Pd2BaP2 [Cmme] was studied in vdW-DF, where its DOS near E_F (about ±0.4 eV) equals 0.520 states/eV per atom. A neutral hydrogen interstitial defect (H_i) in Sn3Ga3Nb10 [P1] (cell size N_atoms = 32) was studied in optB88-vdW, where its DOS near E_F (about ±0.4 eV) equals 0.623 states/eV per atom.